At the WC level, face-centered cubic Au shows an electronic density of states near the Fermi level (within about 0.2 eV) of 0.287 states/eV per atom and a mean Fermi speed of 13.30 10⁵ m/s.
At the GGA-PBE level, a (1 0 0)-oriented orthorhombic HfPtGe2 surface [No. 31] (7.7 Å thick) shows an electronic density of states near the Fermi level (within about 0.2 eV) of 0.670 states/eV per atom.
According to rev-vdW-DF2, a (0 0 1)-oriented δ′-Ti2N surface (11.0 Å thick) has an electronic density of states near the Fermi level (within about 0.2 eV) of 0.596 states/eV per atom.
According to GGA-PBEsol, a slab cut parallel to the (001) plane of CuAuSn (thickness ≈ 13 Å, Pb substituted for the outermost Sn) has an electronic density of states near the Fermi level (within about 0.2 eV) of 0.422 states/eV per atom.